First-principles data

The complex formed by a substitutional calcium impurity at the yttrium site and a substitutional calcium impurity at the yttrium site in cubic O3Y2 (Ia-3) (charge -1, spin 1/2, on the Y site with 6 O at a mean 2.28 Å and the Y site with 6 O at a mean 2.28 Å, about C1 symmetry, nucleus: Y with 6 O at 2.25 to 2.29 Å, 2.29 Å from the atom with the most spin) was studied in HSE06 hybrid DFT (remark: this charge is never the stable one; the isotropic part lacks core polarization), where its principal ⁸⁹Y hyperfine value (smallest in size) equals 7.36 MHz, its principal ⁸⁹Y hyperfine value (middle in size) equals 7.72 MHz and its principal ⁸⁹Y hyperfine value (largest in size) equals 7.99 MHz.